compound & symmetry & system & method & remark & isotropic ⁶⁹Ga hyperfine coupling a [MHz] & axial ⁶⁹Ga hyperfine coupling b (A∥ = a + 2b) [MHz] \\
\hline
wurtzite gallium mononitride & - & Fe substitutional on Ga (Fe_Ga), charge 0, spin 5/2, about C3v symmetry, nucleus: Ga with 4 N at 1.95 to 1.96 Å, 5.18 Å from the atom with the most spin & PBEsol on HSE06 geometries & the isotropic part lacks core polarization & -0.33 & 0.12 \\
β-gallium sesquioxide & C2/m, #12 & N–N defect pair (N_O–N_O), charge +1, spin 1/2, on the O site with 3 Ga at a mean 1.87 Å and the O site with 3 Ga at a mean 1.87 Å, about C2h symmetry, nucleus: Ga with 6 O at 1.91 to 2.12 Å, 4.35 Å from the atom with the most spin, mean of 4 alike & DD-PBE0 on HSE06 geometries & this charge is never the stable one; the isotropic part lacks core polarization & -3.12 & 0.17 \\